* MgRh2Sb (space group Fm-3m): r2SCAN energy of formation -0.54 eV/atom
* Ra<sub>2</sub>Cu<sub>2</sub>Cm<sub>2</sub>Ti<sub>2</sub>O<sub>11</sub> (space group No. 123): r2SCAN+U energy of formation -2.85 eV/atom
* ScIr<sub>3</sub>B<sub>3</sub> (space group No. 176): r2SCAN energy of formation -0.57 eV/atom
* Y<sub>4</sub>RhSb (space group No. 15): r2SCAN energy of formation -0.74 eV/atom
* La<sub>2</sub>Ag<sub>2</sub>In (space group No. 65): r2SCAN energy of formation -0.45 eV/atom
* Zr<sub>4</sub>PdAl (space group No. 97): r2SCAN energy of formation -0.41 eV/atom
* ScIrZn<sub>4</sub> (space group No. 216): r2SCAN energy of formation -0.52 eV/atom
* C<sub>15</sub>H<sub>9</sub>F<sub>5</sub>N<sub>2</sub>O<sub>2</sub>SSe (space group No. 2): r2SCAN+rVV10 energy of formation -0.29 eV/atom